Simulation summary

Compound & Symmetry & Case & Method & Remark & Result \\
\hline
TiNbSb & I4/mmm, tetragonal & - & HSEsol+SOC & - & near-Fermi-level density of states (DOS, window half-width ≈ 0.2 eV) 0.499 states/eV per atom; E − E(I4mm) -54.22 meV per atom \\
Cd$_{3}$SeTe$_{2}$ & Immm, orthorhombic & - & AM05 & - & near-Fermi-level density of states (DOS, window half-width ≈ 0.2 eV) 0.351 states/eV per atom \\
HfZr$_{2}$Ag & P4/mmm, tetragonal & (110)-plane biaxial strain: -2% & AM05 & - & near-Fermi-level density of states (DOS, window half-width ≈ 0.2 eV) 0.827 states/eV per atom; average v$_{F}$ 2.923 10⁵ m/s \\
Ti6Ge2Pt & P-62m & on the lattice of Ti6Ge2Si & SCAN & - & near-Fermi-level density of states (DOS, window half-width ≈ 0.2 eV) 1.219 states/eV per atom \\
VRuFePt & Pmmm, orthorhombic & - & r2SCAN meta-GGA & doubtful & near-Fermi-level density of states (DOS, window half-width ≈ 0.2 eV) 0.690 states/eV per atom; average v$_{F}$ 3.880 10⁵ m/s; near-E$_{F}$ spin polarization -51.43 %; largest single-site spin moment (m$_{max}$) 3.093 μB \\
Re3Se2Te4 & P-6m2 & - & vdW-DF2 & - & near-Fermi-level density of states (DOS, window half-width ≈ 0.2 eV) 0.963 states/eV per atom; near-E$_{F}$ spin polarization 15.51 %; largest single-site spin moment (m$_{max}$) 0.512 μB \\
WCu & Pmma, orthorhombic & - & DFT (PBEsol) & - & near-Fermi-level density of states (DOS, window half-width ≈ 0.2 eV) 0.608 states/eV per atom; average v$_{F}$ 4.588 10⁵ m/s \\
Co$_{3}$Ni$_{3}$Ru$_{2}$ & Pmmm, orthorhombic & - & HSE12s & - & near-Fermi-level density of states (DOS, window half-width ≈ 0.2 eV) 0.301 states/eV per atom; near-E$_{F}$ spin polarization -31.57 %; largest single-site spin moment (m$_{max}$) 2.387 μB \\
SrIr$_{2}$SiGe & I4mm, tetragonal & - & DFT (PBEsol) & - & near-Fermi-level density of states (DOS, window half-width ≈ 0.2 eV) 0.274 states/eV per atom; G$_{VRH}$ 83.71 GPa; Young's modulus (Voigt–Reuss–Hill average) 203.1 GPa; C$_{11}$ 262.7 GPa; C$_{12}$ 96.52 GPa; C$_{13}$ 62.60 GPa \\
LiFeS$_{2}$ & I4$_{1}$/amd, tetragonal & - & WC & - & near-Fermi-level density of states (DOS, window half-width ≈ 0.2 eV) 0.830 states/eV per atom; near-E$_{F}$ spin polarization -66.05 %; largest single-site spin moment (m$_{max}$) 2.204 μB \\
PbZn$_{4}$S$_{3}$Te$_{2}$ & I4/mmm, tetragonal & constrained to the PbCd$_{4}$S$_{3}$Te$_{2}$ lattice & HSE06 hybrid DFT & - & near-Fermi-level density of states (DOS, window half-width ≈ 0.2 eV) 0.103 states/eV per atom \\
ordered Zr$_{1.5}$Ti$_{0.5}$NbGe$_{2}$ & Amm2, orthorhombic & strained +2.25% in shear between [001] and [010] & optB88-vdW & - & near-Fermi-level density of states (DOS, window half-width ≈ 0.2 eV) 0.484 states/eV per atom \\
ordered Ta$_{0.8}$Nb$_{0.2}$C & I4/m, tetragonal & - & r2SCAN meta-GGA & - & near-Fermi-level density of states (DOS, window half-width ≈ 0.2 eV) 0.310 states/eV per atom \\
MoAs2 & C2/m & +1.2% biaxial strain in the (001) plane & DFT-LDA & - & near-Fermi-level density of states (DOS, window half-width ≈ 0.2 eV) 0.409 states/eV per atom \\
Y3Ru2Al & P4/mmm & - & DFT (PBEsol) & - & near-Fermi-level density of states (DOS, window half-width ≈ 0.2 eV) 0.534 states/eV per atom; G$_{VRH}$ 45.50 GPa; Young's modulus (Voigt–Reuss–Hill average) 118.1 GPa; C$_{11}$ 176.0 GPa; C$_{12}$ 64.29 GPa; C$_{13}$ 69.18 GPa \\
Co$_{4}$NiCu & P3m1, trigonal & - & SCAN & - & near-Fermi-level density of states (DOS, window half-width ≈ 0.2 eV) 0.725 states/eV per atom; near-E$_{F}$ spin polarization -62.64 %; largest single-site spin moment (m$_{max}$) 1.885 μB \\
Ce$_{2}$FeGe$_{4}$ & Amm2, orthorhombic & under uniaxial strain of +2% in the [100] direction & rMS-RPBEl & - & near-Fermi-level density of states (DOS, window half-width ≈ 0.2 eV) 1.169 states/eV per atom; near-E$_{F}$ spin polarization 19.04 %; largest single-site spin moment (m$_{max}$) 1.400 μB \\
Cu$_{4}$SnO$_{5}$ & I4/m, tetragonal & - & DFT (PBEsol) & - & near-Fermi-level density of states (DOS, window half-width ≈ 0.2 eV) 0.514 states/eV per atom \\
La$_{6}$FeBi$_{2}$ & P-62m, hexagonal & constrained to the Y$_{6}$FeBi$_{2}$ lattice & vdW-DF2 & - & near-Fermi-level density of states (DOS, window half-width ≈ 0.2 eV) 1.559 states/eV per atom \\
Y$_{2}$AuCu & Pmc2$_{1}$, orthorhombic & constrained to the La$_{2}$AuCu lattice & DFT (PBEsol) & - & near-Fermi-level density of states (DOS, window half-width ≈ 0.2 eV) 0.941 states/eV per atom \\
ScAuAl & P-62m, hexagonal & - & DFT (PBEsol) & - & near-Fermi-level density of states (DOS, window half-width ≈ 0.2 eV) 0.315 states/eV per atom; G$_{VRH}$ 58.78 GPa; Young's modulus (Voigt–Reuss–Hill average) 151.0 GPa; C$_{11}$ 203.7 GPa; C$_{12}$ 68.68 GPa; C$_{13}$ 97.60 GPa \\
MnPdN$_{2}$ & I-42d, tetragonal & under uniaxial strain of -3.6% in the [100] direction & r2SCAN meta-GGA & - & near-Fermi-level density of states (DOS, window half-width ≈ 0.2 eV) 0.720 states/eV per atom; total energy per atom referenced to zero strain 2.640 meV per atom; uniaxial stress (tension positive) -3.059 GPa \\
NbRh$_{2}$Co & P4/mmm, tetragonal & - & optB86b-vdW+SOC & - & near-Fermi-level density of states (DOS, window half-width ≈ 0.2 eV) 0.703 states/eV per atom \\
TiSi & Cmmm, orthorhombic & uniaxial strain ∥ [001]: +1.5%, transverse dimensions constant & DFT (PBEsol) & - & near-Fermi-level density of states (DOS, window half-width ≈ 0.2 eV) 0.542 states/eV per atom; average v$_{F}$ 4.322 10⁵ m/s; total energy per atom referenced to zero strain 2.335 meV per atom; uniaxial stress (tension positive) 3.813 GPa \\
Mo$_{3}$Co$_{2}$Cu$_{3}$ & R32, rhombohedral & constrained to the Mo$_{3}$Ir$_{2}$Cu$_{3}$ lattice & optB88-vdW & - & near-Fermi-level density of states (DOS, window half-width ≈ 0.2 eV) 0.932 states/eV per atom; near-E$_{F}$ spin polarization -1.99 %; largest single-site spin moment (m$_{max}$) 0.495 μB \\
V$_{3}$B$_{4}$ & Immm, orthorhombic & - & HSEsol & - & near-Fermi-level density of states (DOS, window half-width ≈ 0.2 eV) 0.281 states/eV per atom \\
LaRu$_{2}$GeSi & I4mm, tetragonal & (001)-plane biaxial strain: +1.5% & r2SCAN meta-GGA & - & near-Fermi-level density of states (DOS, window half-width ≈ 0.2 eV) 0.413 states/eV per atom; total energy per atom referenced to zero strain 7.375 meV per atom; direction-averaged in-plane stress σ$_{ip}$ (positive for tension) 4.315 GPa \\
Pt$_{3}$Sn & Pmmn, orthorhombic & - & DFT (PBEsol) & - & near-Fermi-level density of states (DOS, window half-width ≈ 0.2 eV) 0.430 states/eV per atom \\
AgIn6Bi & P4/mmm & - & r2SCAN meta-GGA & - & near-Fermi-level density of states (DOS, window half-width ≈ 0.2 eV) 0.406 states/eV per atom \\
HfPdCuIn & F-43m, cubic & - & DFT (PBEsol) & - & near-Fermi-level density of states (DOS, window half-width ≈ 0.2 eV) 0.382 states/eV per atom; average v$_{F}$ 5.119 10⁵ m/s; G$_{VRH}$ 43.27 GPa; Young's modulus (Voigt–Reuss–Hill average) 118.5 GPa; C$_{11}$ 174.2 GPa; C$_{12}$ 140.7 GPa \\
Sb$_{2}$Te$_{3}$ & R-3m, rhombohedral & under biaxial strain of +1.5% in the (10-10) plane, other dimensions fixed & OFR2 & - & near-Fermi-level density of states (DOS, window half-width ≈ 0.2 eV) 0.292 states/eV per atom \\
PdAg$_{2}$CuSn$_{2}$ & Immm, orthorhombic & constrained to the NiAg$_{2}$CuSn$_{2}$ lattice & DFT (PBEsol) & - & near-Fermi-level density of states (DOS, window half-width ≈ 0.2 eV) 0.368 states/eV per atom \\